A Fe substitutional on Ni in NbNi2Al5 in C2/m (sublattice concentration 1/8) was studied in DFT-PBEsol (remark: doubtful), where its substitution energy equals 0.42 eV. A P substitutional on O (next to 1 Te) in gamma-TeO2 (x_P = 6.25%) was studied in DFT-r2SCAN, where its lattice constant a equals 4.502 Å, its lattice constant b equals 4.992 Å, its lattice constant c equals 8.964 Å, its mean distance from the doped site to its nearest neighbour equals 2.448 Å and its change in volume per atom equals 5.890 %. The (11-20) face of Hf4InC2As in P-6m2 (t_film = 5.0 Å) was studied in DFT-r2SCAN, where its surface energy equals 2.23 J/m². Eu2Ca4Sn5Pb3 in C2 was studied in DFT-PBEsol, where its energy of formation equals -0.53 eV per atom. Within MACE-MPA-0+D3(BJ) (machine-learned potential), a neutral Nb vacancy (site 5 of 6) in Nb3Se5 in P1 (48-atom cell, Nb-rich) is found to have a defect formation energy of 3.28 eV. A Zr substitutional on vanadium in zircon-type GdVO4 (x_Zr = 25%) was studied in DFT-PBEsol, where its net spin moment of the cell equals 27 μB and its largest spin moment on one atom equals 6.875 μB. Within DFT-HSE06, the (110) face of Ti2RuAu in P4/mmm (t_film = 6.4 Å) (remark: doubtful: it includes the strain energy of another functional's geometry) is found to have a surface energy of 1.80 J/m². Within DFT-HSE06, a Sc substitutional on Zr in Cs2Cu2ZrTe4 in C222 (sublattice concentration 1/4) (remark: doubtful: it includes the strain energy of another functional's geometry) is found to have a substitution energy of 0.58 eV. The (10-10) face of AuBi2Sb in R-3m (t_film = 6.2 Å) was studied in DFT (LDA) (remark: doubtful: it includes the strain energy of another functional's geometry), where its surface energy equals 0.57 J/m². The (100) face of Ag3PTe4 in Pmn21 (t_film = 4.3 Å) was studied in DFT-r2SCAN, where its ionization potential equals 4.80 eV. Cu4In2Al2S6TeSe in P1 was studied in PET-OMat-S (machine-learned potential), where its volume equals 21.6 Å³ per atom. N substituting for S in Zr2PS2 in R-3m (1 in 14) was studied in rVV10, where its substitution energy equals 0.83 eV. A neutral Ba vacancy in BaMg2AuZn in I4mm (25-atom simulation cell, with respect to the elemental phases) was studied in DFT-r2SCAN, where its defect formation energy equals 2.81 eV. A Sb substitutional on Se (next to 2 Ta and 1 Zr) in Zr2TaSe6 in P-1 (sublattice concentration 1/24) was studied in r²SCAN+D3(BJ), where its lattice constant a equals 3.680 Å, its lattice constant b equals 7.709 Å, its lattice constant c equals 8.474 Å, its mean distance from the doped site to its 3 nearest neighbours equals 2.807 Å and its change in volume per atom equals 1.198 %. The (10-10) face of In2GaAs2Sb in P-3m1 (t_film = 13.6 Å) was studied in DFT-PBEsol, where its mean distance to the nearest neighbour equals 2.717 Å, its distance between the film's outermost nuclei equals 12.34 Å and its shortest distance between two atoms equals 2.498 Å. The (100) surface of Sr2Sc2Bi2S in I4/mmm (12.2 Å film) was studied in DFT-PBEsol, where its surface energy equals 0.68 J/m².